First-principles data

A C<sub>N</sub>-Be<sub>Al</sub> pair in 2H-aluminium nitride (charge +1, spin 1/2, about Cs symmetry, nucleus: Al with 3 N at 1.85 to 1.91 Å and 1 C at 2.23 Å, 2.23 Å from the atom with the most spin, mean of 2 alike) was studied in PBEsol on HSE06 geometries (remark: this charge is never the stable one; the isotropic part lacks core polarization), where its ²⁷Al isotropic hyperfine coupling constant equals 58.4 MHz and its b(²⁷Al) = (A<sub>∥</sub> − A<sub>iso</sub>)/2 equals 9.51 MHz.
H<sub>2</sub>O* → OH* + H* on Ru(0001) already carrying 6.9 × 10¹⁴ CH<sub>3</sub>/cm² (1.02 nm² surface supercell) was studied in harmonic transition-state theory on RPBE//rev-vdW-DF2 (remark: any barrier to entering the layer is left out), where its log10(reaction probability per collision from the gas) at 300 °C, site blocking by the layer ignored equals -8.7.
GaP (space group F-43m) doped with 7.7×10²⁰ cm⁻³ Mg occupying 3.12% of the Ga sublattice (non-SOC calculation, ordered array of neutral impurities, host at its undoped r2SCAN lattice constants) was studied in HSE06 on r²SCAN geometries (remark: not checked against measurements), where its valence band maximum relative to the Fermi level equals 0.208 eV and its depth of E<sub>F</sub> below the CB edge equals 2.437 eV.
Within r²SCAN, an O<sub>i</sub>-Mo<sub>In</sub> pair in bixbyite diindium trioxide in Ia-3, no. 206 (ground-state configuration in each charge state) (remark: not checked against measurements) is found to have a lowest principal value of the defect elastic dipole, q = +1, Fermi energy at the valence-band maximum (expansion positive) of -1.8 eV, a middle of the three eigenvalues of the elastic dipole P, charge state q = +1, Fermi level pinned at the VBM, P > 0 for expansion of 3.2 eV and a P<sub>1</sub> in the +1 charge state for E<sub>F</sub> = E<sub>v</sub> (elastic dipole principal values ordered P<sub>1</sub> ≥ P<sub>2</sub> ≥ P<sub>3</sub>, positive for dilatation of the crystal) of 5.1 eV.
Br at the Σ5 (310)[001] symmetric tilt grain boundary in fcc Cu (one solute atom per 0.81 nm²) was studied in PBEsol (remark: the same calculation in r2SCAN missed its lab check), where its E<sub>seg</sub>,min (from a bulk Cu substitutional site, negative if bound) equals -1.07 eV.
Within r²SCAN on HSE06 geometries, C on O's site next to interstitial Na in α-quartz SiO2 in P3221 (charge 0, spin 1/2, about C1 symmetry, nucleus: Si with 3 O at 1.61 to 1.62 Å and 1 C at 1.82 Å, 1.82 Å from the atom with the most spin) (remark: the isotropic part lacks core polarization) is found to have a Si-29 contact hyperfine constant of 46.8 MHz and an A<sub>dip</sub>(²⁹Si) (A∥ = A<sub>iso</sub> + 2A_dip) of -1.25 MHz.
Substitutional Sc on the Si site at the Si core of a Lomer dislocation in carborundum (SiC) in F-43m, no. 216 (Burgers vector 1/2⟨110⟩, line along ⟨110⟩, glide plane (001), core structure: 5/7 ring, one defect per 12.3 Å of line) was studied in r²SCAN (remark: this method missed its lab check in Si; the crystal between the cell's cores is strongly sheared), where its E<sub>b</sub> to the dislocation (q = -1, E<sub>b</sub> > 0 attractive) equals 2.20 eV and its E<sub>b</sub> to the dislocation (q = 0, E<sub>b</sub> > 0 attractive) equals 2.23 eV.
Within B3LYP-D4/C-PCM, the aqueous cleavage of the Si-O bond of Si(OH)2F-OSi(OH)3 (a cluster model of SiO2) by water (helped by HF) (3 further explicit waters, etchant at 1 mol/L, associative path) (remark: this method missed its lab check) is found to have a Gibbs free energy increase at 25 °C between the two points that define the ωB97M-V barrier of 56.0 kJ mol⁻¹.
One He atom in a-Na<sub>2</sub>Si<sub>2</sub>O<sub>5</sub> was studied in rev-vdW-DF2 on r²SCAN+rVV10 geometries (remark: not checked against measurements; a learned potential made the glass; in some cells the top is approximate, as no saddle converged), where its overall permeation barrier along the optimal minimum-energy path (MEP) through the glass, referenced to the isolated gas species (5-cell median) equals 0.67 eV and its 5-cell median of the bottleneck energy on the easiest diffusion path through the glass, relative to the most stable site equals 0.68 eV.
A Ga atom (bonded to 4 O; 3.90 Å from the defect) at interstitial H (charge -1; as H on metal; nearest metals Ga at 1.5 Å, Ga at 3.3 Å, Zn at 3.3 Å, Ga at 3.3 Å and Ga at 3.4 Å) in amorphous gallium-zinc oxide (2:1 Ga:Zn) was studied in r²SCAN (remark: not checked against measurements; a learned potential made the glass; usually not the lowest form at this charge; includes a lasting rearrangement of the glass; without the cell's charged background, about 0.2 eV higher per unit of positive charge; with the core hole its sign may differ), where its initial-state Ga 1s binding energy relative to the average for gallium in the defect-free film equals -0.32 eV and its initial-state ΔBE(Ga 1s) vs. the same atom without the defect equals -0.39 eV.
Within r²SCAN, InAlP<sub>2</sub> (P-4m2) with S replacing 6.25% of the P atoms, i.e. 1.4×10²¹ S atoms per cm³ (ordered alloy, periodic array of neutral dopants, at the undoped r2SCAN lattice, site symmetry mm2) (remark: not checked against measurements) is found to have a ⟨d<sub>NN</sub>⟩ around S of 2.546 Å, a shortest bond length around S of 2.414 Å, a longest bond length around S of 2.678 Å, a distance of S from the ideal lattice position of 0.03 Å and a mean undoped-host bond length at the substitution site of 2.463 Å.
Within CCSD(T)//ωB97X-D3(BJ), the gas-phase protolysis AlH(CH3)2 + H2O2 → AlH(CH3)(OOH) + CH4 is found to have a ΔH of reaction at 298 K of -162.1 kJ mol⁻¹.
gaseous In(dmae) (name: (2-dimethylaminoethoxo)indium) was studied in binary-encounter-Bethe (BEB) theory on G0W0 levels//ωB97X-D3(BJ) (remark: this method missed its lab check), where its peak electron-impact TICS equals 20.5 Å².
Within HSE06 ΔSCF on r²SCAN geometries, Na on Mg's site next to a vacancy of O in MgO in Fm-3m (charge -1, atom: Mg with 5 O at 2.12 Å, 2.1 Å from the defect) (remark: such values missed their lab check, which had only other elements; the frozen core may make Mg's shifts 10 to 20% too large) is found to have a Mg 2p core-level binding energy shift from the defect-free crystal of -0.81 eV.
Within PBEsol on HSE06 geometries, Cl on O's site next to Mg on Zr's site in monoclinic ZrO2 in P21/c (charge -2, spin 1/2, on the O site with 3 Zr at a mean 2.09 Å, about C1 symmetry) is found to have a net unpaired spin on all chlorine atoms combined of 0.01 electrons, a net unpaired spin on all magnesium atoms combined of 0.00 electrons, a net unpaired spin on all oxygen atoms combined of 0.30 electrons and a net unpaired spin on all zirconium atoms combined of 0.69 electrons.
Within rev-vdW-DF2, the band of the O-H stretch of weakly hydrogen-bonded OH bonded to Ga and In (one mode per cell) at the reacting site before the step O-H* + O-Si(SiCl3)Cl2* → (O)2Si(SiCl3)Cl* + HCl (earlier: Si2Cl6 binds at O-H and loses Cl as HCl; SiCl3 = trichlorosilyl) on amorphous InGaZnO4 with 6.9 OH per nm² (1.2 nm² cell) (remark: one small patch, and a learned potential made the glass) is found to have an average interatomic distance in the bonds that stretch of 0.978 Å.
Ru on Ga's site in Ga7AlAs8 in F-43m (an ordered alloy, on the 4a site with 4 As neighbours at a mean 2.46 Å) was studied in r²SCAN, where its shortest Ru–As separation, defect charge +1 equals 2.38 Å, its Ru dopant offset from the lattice site at q = +1 equals 0.05 Å, its shortest Ru–As separation, defect charge 0 equals 2.38 Å, its Ru dopant offset from the lattice site at q = 0 equals 0.03 Å, its shortest Ru–As separation, defect charge -1 equals 2.36 Å and its Ru dopant offset from the lattice site at q = -1 equals 0.15 Å.
One impact of a neutral 5 eV F atom on fluorine-terminated silicon (100) in the 2×1 reconstruction (one F at each end of every dimer) (perpendicular incidence, path 1.31 Å from one Si lying 2.5 Å below the top and 0.63 Å from a second Si lying 3.9 Å below the top, slab temperature 0 K, depths referenced to the highest host atom, positive downward) was studied in r²SCAN molecular dynamics (remark: one trajectory, not a mean), where its slab kinetic energy at 50.8 fs equals 0.28 eV, its slab kinetic energy at 58.3 fs equals 0.19 eV, its slab kinetic energy at 68.8 fs equals 0.36 eV, its slab kinetic energy at 87.8 fs equals 2.30 eV, its slab kinetic energy at 175.2 fs equals 3.83 eV and its slab kinetic energy at 259.2 fs equals 3.36 eV.
Within RPBE on r²SCAN geometries, migration of the Cr interstitial in tantalum(IV) carbide (TaC) in Fm-3m, no. 225 (remark: not checked against measurements) is found to have a barrier to long-range 3D migration of 1.22 eV and a transition-state solution energy of Cr, highest saddle, vs. elemental bulk Cr of 8.17 eV.
An O atom (bonded to 1 In, 1 Ga and 1 Zn at 1.82 to 2.07 Å) in amorphous In-Ga-Zn oxide (In:Ga:Zn = 2:3:1) (defect-free, quenched sample 4) was studied in r²SCAN (remark: such values missed their lab check; a learned potential made the glass; the sign means little, as η is near 1), where its ¹⁷O quadrupolar coupling constant C_Q equals -5.47 MHz and its electric field gradient asymmetry parameter equals 0.96.
The reaction N-Zr(C5H5)(NMe2)2* + NH3 + NH3 → N-Zr(C5H5)(NH2)(NMe2)* + HNMe2 + NH3 (co-reactant's ligand exchange; following N-H* + ZrCp(NMe2)3 → N-Zr(C5H5)(NMe2)2* + HNMe2; the grafted Zr is bonded to one NH of the surface) on β-Si3N4(0001) with 6.0 NH2 and 6.0 NH per nm² (1.50 nm² cell) was studied in HSE06-D3(BJ)//r²SCAN+rVV10, where its slab ε<sub>LUMO</sub> referenced to the vacuum level (after the step, any evolved gas removed) equals -0.83 eV.
Within HSE06 on r²SCAN+rVV10 geometries, brookite TiO<sub>2</sub> with 2 In substituting for Ti and 1 O vacancy per 16 formula units (lowest-energy configuration found, zero stress, space group P1) (remark: not checked against measurements; the brookite cell's phonons weren't tested) is found to have a calculated bandgap of 4.2 eV.
Within r²SCAN, F trapped at a vacancy of Ti in TiC in Fm-3m (F next to 5 Ti and 2 C, host C displaced off the lattice sites) (remark: not checked against measurements; the lone vacancy reconstructs, with host C displaced off the lattice sites) is found to have a vacancy trapping energy of interstitial fluorine neglecting zero-point energy (positive when trapping is favorable) of 3.91 eV and a vacancy trapping energy of interstitial fluorine with zero-point correction (positive when trapping is favorable) of 3.90 eV.
C on Y's site in orthorhombic YF3 in Pnma was studied in HSE06 (remark: an unsure finite-size correction; the host's gap may be too narrow; this method missed its lab check), where its E(-4/-5) - E<sub>VBM</sub> equals 8.81 eV and its E<sub>CBM</sub> - E(-4/-5) equals 1.42 eV.
Within rev-vdW-DF2, the reaction Ti(N(CH3)2)3(Cp)* → Ti(cyclo[CCHCHCHCH])(N(CH3)2)3* + H* on Si-terminated C54-TiSi2(111) precovered with 8.8 Si per nm² (1.82 nm² surface supercell) (remark: the search may have missed a lower arrangement of the layer; the barrier may be too low, as DFT didn't follow the whole path) is found to have a breaking C-H bond distance at the TS of 1.42 Å, a modulus of the imaginary harmonic frequency of the transition structure on a rigid slab of 830 1/cm, a q<sub>ads</sub>(TS), net Bader charge of -0.85 e and a ΔZPE‡ (forward) of -0.20 eV.
Within r²SCAN, the Cl_Mo–Cl_Mo defect pair in molybdenum (Mo) in Im-3m, no. 229 (108-site supercell, 4.46 Å apart on lattice sites 4.46 Å apart, no shared host neighbours) (remark: this method missed its lab check on indium's pairs in Cu and Ag; may not be converged with the k-mesh) is found to have a binding energy E<sub>b</sub> (positive values indicate an attractive interaction) of 0.055 eV.
Ir<sub>Si</sub> in dipalladium silicide (Pd<sub>2</sub>Si) in P-62m, no. 189 (most favorable crystallographically distinct site) was studied in r²SCAN (remark: not checked against measurements), where its solution energy of Ir relative to bulk Ir and bulk Si equals 2.94 eV.
Within r²SCAN ΔSCF on r²SCAN+rVV10 geometries, a Cl atom (bonded to W; accepting an H bond from O; one of 5 alike) of intact adsorbed WCl6 on amorphous HfO<sub>2</sub> surface at a coverage of 6.7 OH per nm² (coverage 0.84 × 10¹⁴ cm⁻²) (remark: not checked against measurements; one small patch, and a learned potential made the glass; at best metastable, as a reacted form is lower; a bond of the surface opens) is found to have a Cl 2p3/2 binding energy minus that of Cl bonded to W in gaseous WCl<sub>6</sub> of -3.04 eV, an initial-state component of the Cl 2p3/2 binding energy shift with respect to Cl bound to W in gaseous WCl<sub>6</sub> of -2.32 eV and a final-state contribution to the Cl 2p3/2 core-level shift relative to Cl bonded to W in gas-phase WCl<sub>6</sub> of -0.72 eV.
(In, Gd)-codoped w-AlN with In on 12.5% and Gd on 12.5% of cation sites (zero pressure, single Al<sub>36</sub>In<sub>6</sub>Gd<sub>6</sub>N<sub>48</sub> SQS realization, uniform (no nucleation or domain walls) switching through the layered hexagonal structure) was studied in HSE06 on r²SCAN+rVV10 geometries (remark: 4f levels left out), where its calculated bandgap (at the transition state) equals 3.0 eV.
An O atom (bonded to 2 In, 1 Ga and 1 Zn; 3.53 Å from the defect) at an O vacancy with one H 6.8 Å away (charge +1; as H on metal; the missing O was bonded to 2 In, 1 Ga and 1 Zn; the metals nearest to the vacant site are Zn at 1.9 Å, In at 1.9 Å, Ga at 2.3 Å, In at 2.5 Å and In at 3.4 Å) in a-In–Ga–Zn–O with cation ratio In:Ga:Zn = 3:2:1 was studied in r²SCAN (remark: such values missed their lab check; a learned potential made the glass; includes a lasting rearrangement of the glass), where its ¹⁷O quadrupolar coupling constant C_Q equals 2.10 MHz and its electric field gradient asymmetry parameter equals 0.72.
interstitial O near the interface of SiO<sub>2</sub> on Si<sub>0.5</sub>Ge<sub>0.5</sub>(001) strained to Si (3.7 Å into the amorphous SiO2 from interface 2, bonded to 1 O + 1 Si at charge 0, bonded to 2 Si at charge -2, Fermi level at the VBM of Si0.5Ge0.5, against O2 molecules) was studied in r²SCAN (remark: one site in one model; not checked against measurements), where its ΔH<sub>f</sub> (q = 0) equals 1.45 eV.
Ni(CH<sub>2</sub>CHCH<sub>2</sub>)<sub>2</sub>* dissociation to Ni(CH<sub>2</sub>CHCH<sub>2</sub>)* and CH<sub>2</sub>CHCH<sub>2</sub>* on the Si-terminated NiSi<sub>2</sub>(111) surface at a precoverage of 7.8 H nm⁻² (1.15 nm² surface supercell) was studied in rev-vdW-DF2 (remark: this method missed its lab check on clean surfaces' barriers; the layer rearranges into a higher form than its reference, and a lower one may exist), where its activation energy (E<sub>a</sub>) relative to the adsorbed reactant state equals 0.35 eV.